Calculations on a free-standing (100) film of 4 cation layers cut from polar orthorhombic (Pca21) Hf0.5Zr0.5O2 (polar axis c, Hf and Zr in alternate planes, with 2 H2O taken up on each face per 26 Å² cell) with r²SCAN+rVV10 (remark: not checked against measurements) yield an average nearest-neighbour bond length in cation plane 1 starting from the polarisation's positive face of 2.138 Å, an average nearest-neighbour bond length in cation plane 2 starting from the polarisation's positive face of 2.139 Å, an average nearest-neighbour bond length in cation plane 3 starting from the polarisation's positive face of 2.137 Å and an average nearest-neighbour bond length in cation plane 4 starting from the polarisation's positive face of 2.133 Å.
Calculations on a T-phase (P42/nmc) ZrO2 (110) film with 3 layers of metal ions and vacuum on both sides (orientation given in the axes of a 3.6 × 3.6 × 5.2 Å cell, both faces clean) with r²SCAN+rVV10 (remark: not checked against measurements; the film left that phase as it relaxed, and what it became depends on the search) yield a mean bond length in cation plane 1 from each surface, averaged over both sides of 2.046 Å and a mean bond length in cation plane 2 from each surface, averaged over both sides of 2.079 Å.
With r²SCAN+rVV10, we obtain for a T-phase (P42/nmc) HfO2 (110) film with 8 layers of metal ions and vacuum on both sides (orientation given in the axes of a 3.6 × 3.6 × 5.2 Å cell, both faces clean) (remark: not checked against measurements; it may have no barrier to the lower form; only metastable) a mean bond length in cation plane 1 from each surface, averaged over both sides of 2.058 Å, a mean bond length in cation plane 2 from each surface, averaged over both sides of 2.125 Å, a mean bond length in cation plane 3 from each surface, averaged over both sides of 2.144 Å and a mean bond length in cation plane 4 from each surface, averaged over both sides of 2.143 Å.